Q: What does optB88-vdW//rev-vdW-DF2 give for the Langmuir–Hinshelwood step Rh(acac)3* + O* → Rh(acac)2* + CH₃C(O)₂CHC(CH₃)O* over Rh(211) (acac: acetylacetonate) (remark: the same calculation in rev-vdW-DF2 missed its lab check; only an estimate, as no saddle converged)?
A: The ΔE‡ from the separately adsorbed reactants is 2.48 eV.

Task: estimate the transition-state theory with Eckart tunneling on ωB97M-V//ωB97X-D3(BJ) result for O + IrH(CO)₄ → OH + Ir(CO)₄ (abstraction, gas phase) (remark: not checked against measurements; overstated, as the saddle lies below the reactants; strong spin-orbit coupling is left out).
Answer: base-10 logarithm of the high-pressure-limit probability of reaction per collision at 100 °C -2.0, base-10 logarithm of the high-pressure-limit probability of reaction per collision at 200 °C -2.1, base-10 logarithm of the high-pressure-limit probability of reaction per collision at 300 °C -2.2 and base-10 logarithm of the high-pressure-limit probability of reaction per collision at 400 °C -2.2

Task: estimate the rev-vdW-DF2//r²SCAN+rVV10 result for the reaction ZrI* + 3 F* → Zr vacancy + ZrF3I(g) at a top Zr atom (originally bonded to 6 F; already out on the surface, 6.4 Å from its lattice site) on F-terminated m-ZrO₂(1̄11) (18.0 F nm⁻²) (reconstructed surface, 1.33 nm² cell) (remark: not checked against measurements; the surface has many rebuilt forms, and lower ones may exist; the surface is metastable, as it has a lower form).
Answer: E_des of the etch product 1.98 eV

Task: estimate the rev-vdW-DF2 result for one scandium atom incorporated substitutionally on the tantalum sublattice 3.3 Å beneath the epsilon-TaN(101̄1) surface terminated by nitrogen.
Answer: height of Sc relative to the top atomic plane of the clean surface -3.31 Å, Sc offset from the lattice site 0.01 Å, d_min(Sc–N) 2.09 Å, d_min(Sc–Ta) 2.91 Å, QTAIM charge of Sc 1.48 e and largest atomic displacement in the host lattice 0.08 Å

Task: estimate the ωB97M-V//ωB97X-D3(BJ) result for the gas-phase dissociation LaH(OiPr)2⁺ (rearranged) → La(OiPr)2 + H⁺ (remark: not checked against measurements).
Answer: ΔE_diss(0 K) 9.58 eV

Q: What does DD-PBE0 on HSE06 geometries give for Ga at the Al position neighboring an Al vacancy in α-alumina (charge -2, spin 1/2, about C1 symmetry, nucleus: Al with 6 O at 1.83 to 1.96 Å, 1.86 Å from the atom with the most spin)?
A: The e²qQ/h of ²⁷Al is -1.82 MHz and the Voronoi spin population of the atom is -0.008 electrons.

Task: estimate the optB88-vdW//rev-vdW-DF2 result for the reaction HfHCpCl2* → HfHCpCl* + Cl* on Hf/N-terminated HfN(100) (remark: this method puts whole depositions too far uphill).
Answer: ΔE of reaction with adsorbates at infinite separation 0.15 eV

Q: What does ωB97M-V//ωB97X-D3(BJ) give for the gas-phase oxidative addition Ir(C2H4)Cp + Cl2 → Ir(C2H4)CpCl2 (remark: this method missed its lab check on transition metals' reaction enthalpies)?
A: The H(products) − H(reactants) at 298 K is -362.6 kJ mol⁻¹, the reaction Gibbs energy Δ_rG at 100 °C and 1 bar is -303.7 kJ mol⁻¹, the reaction Gibbs energy Δ_rG at 200 °C and 1 bar is -288.0 kJ mol⁻¹, the reaction Gibbs energy Δ_rG at 300 °C and 1 bar is -272.4 kJ mol⁻¹ and the reaction Gibbs energy Δ_rG at 400 °C and 1 bar is -257.0 kJ mol⁻¹.

Task: estimate the harmonic transition-state theory on r²SCAN+rVV10//rev-vdW-DF2 result for the reaction Pt(CH3)3(Cp)* → Pt(CH3)3* + (Cp)* on Si-terminated PtSi(011) (axes b < a < c) precovered with 2.5 H per nm² (A = 1.58 nm²) (remark: the same calculation in rev-vdW-DF2 missed its lab check on clean surfaces' barriers; the path may rise further; only an estimate, as no saddle converged; may be too fast, as any rise to the separated fragments isn't counted).
Answer: log₁₀ of the forward rate constant k_f (s⁻¹) at 200 °C 9.8, log₁₀ of the forward rate constant k_f (s⁻¹) at 300 °C 10.3 and log₁₀ of the forward rate constant k_f (s⁻¹) at 400 °C 10.6

Q: What does LC-ωPBE-D3(BJ)/SMD//B3LYP-D4 give for the reaction of H₃PO₄ in water that breaks the Si-O bond of Si(OH)₃-OSi(CH₃)₃ (cluster model of a silylated oxide or low-k film) (3 additional explicit H₂O, etchant at 1 mol L⁻¹, associative reaction path) (remark: this method missed its lab check)?
A: The free energy of the H-transfer transition state TS4 relative to the isolated reactants at 25 °C is 72.9 kJ mol⁻¹, the free energy ΔG of the fourth reaction intermediate referenced to infinitely separated reactants (adduct, 25 °C) is 73.5 kJ mol⁻¹ and the Gibbs free energy of the product complex relative to the separated reactants at 25 °C is 27.3 kJ mol⁻¹.

Q: What does HSE06 ΔSCF on r²SCAN+rVV10 geometries give for a Cl atom (in Cl5W; bonded to W; Cl-W 2.31 Å) of reacted WCl6 (split into Cl5W (on O and Zr) and Cl (on Zr)) on bare monoclinic-phase ZrO₂ (1̄11) substrate (surface coverage 0.75 nm⁻²) (remark: not checked against measurements; other products may be lower; less sure, as electrons probably drifted into a level that the hole pulls down)?
A: The Cl 2p3/2 binding energy shift relative to Cl bonded to W in gas-phase WCl₆ is -1.34 eV.

Task: estimate the r²SCAN+rVV10//rev-vdW-DF2 result for the reaction RuCl2(CO)3* → RuCl2(CO)2* + CO* on Ru/Si-terminated CsCl-type RuSi(110) precovered with 5.1 Cl per nm² (A = 0.97 nm²) (remark: the same calculation in rev-vdW-DF2 missed its lab check on clean surfaces' barriers; the surface itself rearranges; an adsorbed state may be short-lived; the saddle has no imaginary mode on a rigid slab; the layer rearranges into a higher form than its reference, and a lower one may exist).
Answer: reaction barrier measured from the adsorbed reactant 0.64 eV

Task: estimate the rev-vdW-DF2 result for SiH₃SiHSiH₃ adsorbed on the Si-terminated CoSi₂(111) surface pre-covered by 9.0 Cl nm⁻² (A = 1.12 nm²) (remark: the layer rearranges into a higher form than its reference, and a lower one may exist; may include a further rebuilding of the surface).
Answer: minimum bond length from adsorbed-species silicon to surface cobalt 2.45 Å, max. Si-H bond length (adsorbate) 1.51 Å and longest silicon-silicon bond length in the adsorbate 2.40 Å

Q: What does r²SCAN+rVV10 give for the reaction Si-Si + HBr → Si-Br + H-Si of one molecule with one Si-Si bond in non-crystalline SiOₓ of composition x = 1.75 (Si₄₀O₇₀ cell) (TS, typical 2.32 Å Si–Si bond with attacked Si (3 O, 1 Si) and leaving Si (2 O, 2 Si, angles to the bond 106°, 106°, 117°)) (remark: the glass is a bond-switching model; other bonds change too)?
A: The magnitude of the imaginary frequency with all other glass atoms fixed is 573 cm^-1, the distance between the attacked and leaving Si atoms is 2.59 Å, the distance of the molecule's bromine atom from the attacked silicon atom is 2.76 Å, the distance between the Br of the molecule and the transferred H is 1.86 Å and the internuclear distance r from the migrating H to the leaving-group Si is 1.75 Å.

Task: estimate the harmonic transition-state theory on r²SCAN+rVV10//rev-vdW-DF2 result for the reaction Al(C2H5)(EtCp)* → Al(EtCp)* + C2H5* on Al-terminated Ni2Al3(10-11) (remark: the same calculation in rev-vdW-DF2 missed its lab check on barriers; the barrier may be too low, as DFT didn't follow the whole path; the barrier may be far too high, as the path may not begin at the reactant's lowest pose).
Answer: log10 k_b (s⁻¹ per site, unit coverages) at 300 °C 5.7

Q: What does ωB97M-V/C-PCM//B3LYP-D4 with no outer waters and a literature proton hydration energy give for the aqueous half-reaction [Cu(C₂H₃O₃)(H₂O)₄]⁺ + e⁻ → [Cu(C₂H₃O₃)(H₂O)] + 3 H₂O (ligand, in any protonation state: glycolate) (remark: the same calculation in ωB97M-V/SMD missed its lab check)?
A: The E⁰ vs. standard hydrogen electrode is 0.58 V.

Task: estimate the optB88-vdW on rev-vdW-DF2 geometries result for an ordered monolayer of the amine C18H39N (R-NH2 → RNH2*, R = octadecyl) on clean β-Ga₂O₃(010) (remark: this kind of calculation missed its lab check; at one density or more, includes a rearrangement of the surface).
Answer: coverage Γ of lowest E per molecule (tested at 1.46, 2.91 and 4.37) 1.46 molecules/nm²

Task: estimate the r2SCAN meta-GGA result for a Ga atom (bonded to 5 O; 3.60 Å from the defect) at an O vacancy (charge +2; the missing O was bonded to 2 In and 2 Ga; nearest metals Ga at 2.2 Å, In at 2.4 Å, In at 2.5 Å, Ga at 3.0 Å and Ga at 3.3 Å) in non-crystalline In–Ga–Zn oxide with [In]:[Ga]:[Zn] = 2:3:1 (remark: not checked against measurements; a learned potential made the glass; without the cell's charged background, about 0.2 eV higher per unit of positive charge; with the core hole its sign may differ).
Answer: initial-state Ga 1s core-level binding energy shift relative to the Ga average in the defect-free film 0.05 eV and initial-state ΔBE(Ga 1s) vs. the same atom without the defect 0.25 eV

Task: estimate the DD-r²SCAN result for Hf at the Si position neighboring a Na interstitial defect in quartz (silica) (#154) (total magnetic moment 0 μB for q = +1 and 1 μB for q = 0) (remark: one charge is never the lowest (negative U)).
Answer: (0/+1) CTL above the VBM 8.55 eV and (0/+1) CTL below the CBM 2.03 eV

Q: What does RPBE on rescaled r²SCAN geometries give for one additional B atom incorporated in an amorphous WN matrix (in one cell, at the most stable site, with nearby atoms N 1.45, N 1.47, N 1.48, W 2.50, W 2.69, W 2.82, W 2.92 Å away, without zero-point energy) (remark: not checked against measurements; a most stable site has a host atom moved to another place, and a lower one may have been missed; a learned potential made the glass)?
A: The dissolution energy at the most stable site, per atom, with α-rhombohedral B as reference is -1.39 eV.

Q: What does r2SCAN meta-GGA give for a Zn atom (neighbours O at 1.91, 1.93, 2.01 and 2.01 Å; nearest metal Zn at 2.77 Å; 2.27 Å from the defect) at interstitial H (charge +1; as a hydroxyl; nearest metals Zn at 2.3 Å, Zn at 2.5 Å, Zn at 2.5 Å, Zn at 2.6 Å and Zn at 2.7 Å) in amorphous gallium zinc oxide with an atomic Ga:Zn ratio of 1:5 (remark: such values missed their lab check; a learned potential made the glass)?
A: The ⁶⁷Zn quadrupolar coupling constant C_Q is 14.7 MHz and the EFG asymmetry parameter η is 0.73.

Q: What does DFT-LDA give for an antiparallel bilayer of CdI2-type ZnCl2 in AbC CbA stacking (sites lettered from the bottom, anions in capitals) (remark: not checked against measurements)?
A: The total energy relative to the AbC AcB stacking is 35.24 meV per unit cell and the van der Waals gap (distance between facing atomic planes) is 3.570 Å.

Task: estimate the r²SCAN ΔSCF result for a Zn atom (neighbours O at 1.97, 2.10, 2.12 and 2.14 Å; H at 1.65 Å; nearest metal Zn at 2.67 Å; 1.65 Å from the defect) at an O vacancy holding one H (charge -1; as H on metal; the missing O was bonded to 1 In and 3 Zn; nearest metals In at 1.6 Å, Zn at 2.0 Å, Zn at 2.0 Å, Zn at 2.2 Å and Zn at 3.1 Å) in non-crystalline In–Ga–Zn oxide with [In]:[Ga]:[Zn] = 2:1:3 (remark: not checked against measurements; a learned potential made the glass; it may ionize in a larger cell; metals trap two of the electrons, and in HSE06 such forms are almost never as stable as charge +1; without the cell's charged background, about 0.2 eV higher per unit of positive charge).
Answer: Zn 2p chemical shift in binding energy, referenced to the average of all Zn sites in the defect-free film -0.12 eV

Task: estimate the r²SCAN+rVV10 on rescaled r²SCAN geometries result for Fᵢ migration in hexagonal zirconium (#194) (remark: not checked against measurements).
Answer: classical energy barrier to three-dimensional migration (no ZPE) 1.38 eV and 3D diffusion barrier with r2SCAN zero-point correction 1.38 eV

Task: estimate the HSE06 hybrid DFT result for a Ge dangling bond (backed by two Ge and one Si) with added SH near the interface of SiO2 on relaxed Si0.25Ge0.75(001) (0.5 angstroms inside the Si₀.₂₅Ge₀.₇₅ from interface 2) (remark: one site in one model; one charge is only metastable; a lower structure may be missing; the passivant also bonds to other atoms; its rebonding leaves an atom further out short of a bond; its depth differs with its charge; this method missed its lab check).
Answer: +2/+1 trap level above the Si₀.₂₅Ge₀.₇₅ valence band edge -0.14 eV and +1/0 trap level above the Si₀.₂₅Ge₀.₇₅ valence band edge -1.19 eV

Task: estimate the r²SCAN on r²SCAN+rVV10 geometries result for an S atom (in C2H5S; bonded to C, and to 2 Y of the surface) of reacted EtSH (split into C2H5S (on Y) and H (on O)) on hydroxylated (111)-oriented slab of bixbyite Y₂O₃ with 3.1 bridged OH groups per nm² (surface coverage 0.52 nm⁻²) (remark: other products may be lower).
Answer: atoms-in-molecules (AIM) charge on S in the ground state -0.74 e, final-state Bader charge of S, including the core-hole charge -0.38 e and change in adsorbate Bader electron population from the ground state to the core-hole state (overestimates electron transfer) 0.23

Q: What does r2SCAN meta-GGA give for an O atom (bonded to 2 Ga; to 3 Ga without the defect; 1.55 Å from the defect) at interstitial H (charge -1; as a hydroxyl; nearest metals Ga at 2.2 Å, Ga at 2.7 Å, Ga at 2.7 Å, Ga at 2.8 Å and In at 3.0 Å) in non-crystalline In–Ga–Zn oxide with [In]:[Ga]:[Zn] = 1:4:1 (remark: such values missed their lab check; a learned potential made the glass; metals trap two of the electrons, and in HSE06 such forms are almost never as stable as charge +1; includes a lasting rearrangement of the glass)?
A: The ¹⁷O C_Q is -4.24 MHz and the EFG asymmetry parameter η is 0.81.

Q: What does r²SCAN+rVV10 give for charge-compensated Gd-doped tetragonal Hf₀.₇₅Zr₀.₂₅O₂ (P42/nmc) with Gd on 6.25% of cation sites and vacancies on 1.56% of O sites (0 GPa, Hf₂₃Zr₇Gd₂O₆₃ quasirandom supercell, single configuration)?
A: The mean net Bader charge of Gd is 2.22 e, the mean net Bader charge of Hf is 2.74 e, the mean net Bader charge of Zr is 2.70 e and the mean net Bader charge of O is -1.37 e.

Task: estimate the r²SCAN+rVV10 result for the reaction TiCl4 → TiCl3* + Cl* (dissociative adsorption) on bare Co(0001) (0.84 nm² cell) (remark: this method missed its lab check on barriers).
Answer: activation energy from the adsorbed state 0.19 eV, E_TS relative to separated reactants -2.50 eV and barrier for the reverse reaction 0.18 eV

Task: estimate the PBEsol ΔSCF on r²SCAN+rVV10 geometries result for a C atom (bonded to 2 H, N and C; one of 6 alike) of intact adsorbed Ta(NtBu)(NEt2)3 on clean (010) face of orthorhombic NiSi (Pnma, shortest axis b) (surface coverage 0.44 nm⁻²) (remark: its lab check passed, but had no case like this; the thin slab distorts; the surface is metastable, as it has a lower form).
Answer: C 1s core-level binding energy relative to E_F (calibrated against one experimental peak) 286.26 eV

Q: What does rev-vdW-DF2 give for SiH₂I adsorbed on the Si-terminated Mo₃Si(110) surface pre-covered by 17.0 O nm⁻² (A = 1.35 nm²) (remark: the surface itself rearranges; the layer rearranges into a lower form than its reference; the layer has a lower arrangement that the search missed; the search may have missed a lower arrangement of the layer; may include a further rebuilding of the surface)?
A: The minimum Si(ads)-Si(surf) bond distance is 2.33 Å, the intramolecular Si–H bond length of the adsorbed species is 1.49 Å and the intramolecular Si–I bond length of the adsorbed species is 2.45 Å.

Task: estimate the ωB97M-V//ωB97X-D3(BJ) result for the gas-phase dissociation ScCl3(SMe2)⁻ → ScCl2(SMe2)⁻ (as loosely held pieces) + Cl (remark: not checked against measurements).
Answer: ΔE_diss(0 K) 5.58 eV